Task: estimate the DFT-PBEsol result for Ga₅CrTi₆ (space group Immm).
Answer: formation energy -0.43 eV/atom

Q: What does DFT-r2SCAN give for Cl substituting for Te (site 2 of 2) in RhPd3Te6 (space group R3) (1 in 18)?
A: The density of states within about 0.4 eV of the Fermi level is 0.524 states/eV per atom.

Task: estimate the DFT-PBEsol result for MoTi₅Si₄ (space group P4/m).
Answer: volume 14.6 Å³/atom

Q: What does DFT-HSE06 give for the (100) face of VY₂AsO₈ (space group I4̄m2) (thickness t = 7.1 Å)?
A: The calculated band gap is 5.14 eV.

Task: estimate the DFT-PBEsol result for Zn substituting for Pt in PtSi2 (space group Fm-3m) (1 in 16).
Answer: substitution energy 3.43 eV

Task: estimate the DFT-PBEsol result for a neutral Sb vacancy (4-fold site) in Ca2Rh4InSb3 (space group P-4m2) (30-atom cell, from the pure elements).
Answer: formation energy 2.63 eV

Q: What does DFT-r2SCAN give for the neutral V_H defect in perovskite NiLiH₃ (supercell of 40 atoms) (remark: doubtful)?
A: The density of states within about 0.4 eV of the Fermi level is 0.168 states/eV per atom.

Task: estimate the DFT-HSE06 result for the Cd_In defect in InTlCu₂S₄ (space group I4̄) (1 in every 4 substituted).
Answer: calculated widest gap near the Fermi level 0.529 eV and calculated gap between filled and empty levels 0.000 eV